Calculated properties

HSE06 ΔSCF on r2SCAN+rVV10 geometries run on pristine (-111) facet of m-HfO2, F atom (bonded to Si; F-Si 1.58 Å) of intact adsorbed SiF4, surface concentration Γ = 0.76 nm⁻² (remark: not checked against measurements; at best metastable, as a reacted form is lower) finished: core-level F 1s binding-energy shift (relative to F bonded to Si in gaseous SiF4) = -3.00 eV
HSE06 ΔSCF on r2SCAN geometries run on A-type La2O3, complex formed by nitrogen substituting for oxygen and fluorine substituting for oxygen (N_O–F_O), charge 0, on the O site with 6 La at 2.73 Å and the O site with 4 La at 2.37 to 2.45 Å, atom: F with 6 La at 2.75 to 2.87 Å, 5 O at 3.03 to 3.08 Å and 1 N at 3.18 Å, part of the defect (remark: such values missed their lab check, which had only other elements) finished: core-level F 1s binding-energy shift (relative to F on O's site at charge +1) = -0.19 eV
HSE06 ΔSCF on r2SCAN+rVV10 geometries run on clean GaAs(110) surface, F atom (in F5W; bonded to W; F-W 1.87 Å) of the adsorbed product of the step WF6 → WF5* + F*, surface concentration Γ = 0.74 nm⁻² (remark: not checked against measurements; the product may have lower forms; less sure, as electrons probably drifted into a level that the hole pulls down) finished: core-level F 1s binding-energy shift (relative to F bonded to W in gaseous WF6) = -3.96 eV
r2SCAN ΔSCF on r2SCAN+rVV10 geometries run on TiSi2(001) (Strukturbericht C54, clean surface), F atom (bonded to C; F-C 1.34 Å; one of 2 alike) of intact adsorbed hexafluoroacetylacetone (enol), surface concentration Γ = 0.64 nm⁻² (remark: not checked against measurements; the thin slab distorts; the surface is metastable, as it has a lower form) finished: core-level F 1s binding-energy shift (relative to F bonded to C in gaseous Hhfac, a mean over 3 such atoms, after adding the adsorbate-free surface's work function) = -1.97 eV, initial-state part of the F 1s shift (relative to F bonded to C in gaseous Hhfac, a mean over 3 such atoms, after adding the adsorbate-free surface's work function) = -0.02 eV, final-state (screening) part of the F 1s shift (relative to F bonded to C in gaseous Hhfac, a mean over 3 such atoms, after adding the adsorbate-free surface's work function) = -1.95 eV
r2SCAN ΔSCF on r2SCAN+rVV10 geometries run on Mo(110), with half a layer of O in threefold hollows (2×1), F atom (bonded to C, and to Mo of the surface; one of 3 alike) of intact adsorbed hexafluorobutadiene, coverage 0.89 per nm² (remark: not checked against measurements; a bond of the surface opens) finished: core-level F 1s binding-energy shift (relative to F bonded to C in gaseous C4F6, F-C 1.31 Å, after adding the adsorbate-free surface's work function) = -3.78 eV, initial-state part of the F 1s shift (relative to F bonded to C in gaseous C4F6, F-C 1.31 Å, after adding the adsorbate-free surface's work function) = -0.60 eV, final-state (screening) part of the F 1s shift (relative to F bonded to C in gaseous C4F6, F-C 1.31 Å, after adding the adsorbate-free surface's work function) = -3.18 eV
PBEsol ΔSCF on r2SCAN+rVV10 geometries run on hydroxylated anatase TiO2(001) surface (4.7 terminal OH/nm²), F atom (in F3Ti; bonded to Ti; one of 3 alike) of the adsorbed product of the step O-H* + TiF4 → O-TiF3* + HF, surface concentration Γ = 0.78 nm⁻² (remark: not checked against measurements; the real surface's full reconstruction is left out; the product may have lower forms) finished: core-level F 1s binding-energy shift (relative to F bonded to Ti in gaseous TiF4) = -2.79 eV
PBEsol ΔSCF on r2SCAN+rVV10 geometries run on clean NiAl(110) surface, F atom (bonded to Ta; one of 3 alike) of intact adsorbed TaF5, surface concentration Γ = 1.08 nm⁻² (remark: not checked against measurements) finished: core-level F 1s binding-energy shift (relative to F bonded to Ta in gaseous TaF5, a mean over 5 such atoms, after adding the adsorbate-free surface's work function) = -3.32 eV
r2SCAN ΔSCF run on α-quartz GeO2 (P3_121, trigonal), complex formed by fluorine substituting for oxygen and fluorine substituting for oxygen (F_O–F_O), charge 0, atom: F with 1 Ge at 1.78 Å, part of the defect (remark: such values missed their lab check, which had only other elements) finished: core-level F 1s binding-energy shift (relative to F on O's site at charge +1) = -3.28 eV, initial-state part of the F 1s shift (relative to F on O's site at charge +1) = -3.26 eV, final-state (screening) part of the F 1s shift (relative to F on O's site at charge +1) = -0.02 eV
r2SCAN ΔSCF run on hafnium zirconium oxide (HfZrO4) (Pc, monoclinic), complex formed by fluorine substituting for oxygen and aluminum substituting for hafnium (F_O–Al_Hf), polar orthorhombic phase, Hf and Zr in alternate (001) planes, charge -2, on the O site with 2 Hf at 2.04 to 2.13 Å and 1 Zr at 2.17 Å, atom: F with 1 Al at 1.92 Å, 1 Hf at 2.37 Å and 1 Zr at 2.63 Å, part of the defect (remark: such values missed their lab check, which had only other elements) finished: core-level F 1s binding-energy shift (relative to F on O's site at charge +1) = -1.18 eV, initial-state part of the F 1s shift (relative to F on O's site at charge +1) = -1.22 eV, final-state (screening) part of the F 1s shift (relative to F on O's site at charge +1) = 0.04 eV
HSE06 ΔSCF on r2SCAN+rVV10 geometries run on pristine (-111) facet of m-ZrO2, F atom (bonded to C; F-C 1.36 Å) of intact adsorbed hexafluorobutadiene, surface concentration Γ = 0.75 nm⁻² (remark: not checked against measurements; at best metastable, as a reacted form is lower) finished: core-level F 1s binding-energy shift (relative to F bonded to C in gaseous C4F6, 1.31 Å from its heavy neighbour) = -3.02 eV
PBEsol ΔSCF on r2SCAN geometries run on tetragonal SrTiO3, complex formed by fluorine substituting for oxygen and aluminum substituting for titanium (F_O–Al_Ti), charge 0, on the O site with 2 Ti at 1.96 Å and 4 Sr at 2.76 Å, atom: F with 1 Al at 1.95 Å, 1 Ti at 2.21 Å and 4 Sr at 2.71 to 2.84 Å, part of the defect (remark: such values missed their lab check, which had only other elements) finished: core-level F 1s binding-energy shift (relative to F on O's site at charge +1) = 0.17 eV
HSE06 ΔSCF on r2SCAN+rVV10 geometries run on bare bixbyite In2O3(111), F atom (in F5W; bonded to W; F-W 1.88 Å) of reacted WF6 (split into F5W (on In and O) and F (on In)), coverage 0.56 per nm² (remark: not checked against measurements; other products may be lower; less sure, as electrons probably drifted into a level that the hole pulls down) finished: core-level F 1s binding-energy shift (relative to F bonded to W in gaseous WF6) = -3.09 eV
PBEsol ΔSCF on r2SCAN+rVV10 geometries run on clean MgO(100) surface, F atom (in C4F5; bonded to C; F-C 1.31 Å; one of 2 alike) of reacted hexafluorobutadiene (split into C4F5 (on Mg and O) and F (on Mg)), surface concentration Γ = 0.71 nm⁻² (remark: not checked against measurements; other products may be lower) finished: core-level F 1s binding-energy shift (relative to F bonded to C in gaseous C4F6, F-C 1.31 Å) = -1.64 eV
PBEsol ΔSCF on r2SCAN+rVV10 geometries run on AlN(10-10) fully covered with Al-OH and N-H groups (one OH per top Al, one H per top N), F atom (in F6W; bonded to W, and to Al of the surface; one of 2 alike) of reacted WF6 (turned into F6OW (with O from the slab, on Al)), surface concentration Γ = 1.08 nm⁻² (remark: not checked against measurements; the surface is metastable, as it has a lower form; other products may be lower) finished: core-level F 1s binding-energy shift (relative to F bonded to W in gaseous WF6) = -2.91 eV